Computed values

- VW2N3 (space group P-6m2), v_N⁰ (next to 6 W), 24-atom simulation cell, with respect to the elemental phases: r2SCAN meta-GGA (remark: doubtful: it includes the strain energy of another functional's geometry) defect formation enthalpy ΔH_f 0.3 eV
- In5NP2As2 (space group Cm), V_In⁰ (site 5 of 5), 30-atom simulation cell, with respect to the elemental phases: GGA-PBEsol defect formation enthalpy ΔH_f 3.4 eV
- HfZrTi2O8 (space group Pmm2), Zr_i⁰, 24-atom simulation cell, with respect to the elemental phases: AM05 (remark: doubtful: it includes the strain energy of another functional's geometry) defect formation enthalpy ΔH_f 1.2 eV
- HfZr4CN4 (space group C2/m), V_N⁰ (next to 3 Hf and 3 Zr), 30-atom simulation cell, with respect to the elemental phases: DFT-LDA defect formation enthalpy ΔH_f 3.9 eV
- ordered Zr0.5Ti0.5Se2 (space group P2/m), Ti_i⁰, 24-atom simulation cell, with respect to the elemental phases: PET-OMat-S (machine-learned potential) (remark: doubtful: it includes the strain energy of another functional's geometry) defect formation enthalpy ΔH_f -1.7 eV
- ordered Ge0.25Si0.75O2 (space group Cmmm), Ge_Si⁰ (site 1 of 2), 24-atom simulation cell, with respect to the elemental phases: revPBE (remark: doubtful: it includes the strain energy of another functional's geometry) defect formation enthalpy ΔH_f 3.3 eV
- Ge7Si (space group R3), neutral Si vacancy, 32-atom cell, Si-rich: DFT-LDA defect formation enthalpy ΔH_f 0.8 eV
- Sn3SSe2 (space group P-3m1), V_S⁰, 24-atom simulation cell, with respect to the elemental phases: GGA-PBEsol (remark: doubtful) defect formation enthalpy ΔH_f 2.1 eV
- yttrium orthoniobate (space group P2/c), Y_Nb⁰, 24-atom simulation cell, with respect to the elemental phases: PET-OMat-S (machine-learned potential) defect formation enthalpy ΔH_f 3.0 eV
- ordered Si0.5Ge0.5 (space group P1), Ge_Si⁰ (site 1 of 5), 30-atom supercell, Si-rich conditions: GGA-PBEsol defect formation enthalpy ΔH_f 0.0 eV
- MoAl5 (space group P-1), V_Al⁰ (next to 9 Al and 3 Mo), 36-atom supercell, Mo-rich conditions: PET-OMat-S (machine-learned potential) defect formation enthalpy ΔH_f 1.0 eV
- 2H-carborundum, C_Si⁰, 48-atom supercell, C-rich conditions: GGA-PBEsol (remark: doubtful: it includes the strain energy of another functional's geometry) defect formation enthalpy ΔH_f 2.9 eV
- NbW3S8 (space group Pmm2), V_S⁰ (site 3 of 4), 24-atom simulation cell, with respect to the elemental phases: r²SCAN+D3(BJ) defect formation enthalpy ΔH_f 3.4 eV
- ordered In0.4Ga0.6N (space group Cm), V_N⁰ (site 3 of 5), 30-atom simulation cell, with respect to the elemental phases: DFT-LDA (remark: doubtful: it includes the strain energy of another functional's geometry) defect formation enthalpy ΔH_f 1.7 eV
- Ta2Si (space group I4/mcm), neutral Ta vacancy, 24-atom cell, Ta-rich: GGA-PBE defect formation enthalpy ΔH_f 3.0 eV
- Cs2Ge2Cl3Br3 (space group Cm), V_Cl⁰ (1-fold site), 30-atom simulation cell, with respect to the elemental phases: GGA-PBEsol defect formation enthalpy ΔH_f 2.9 eV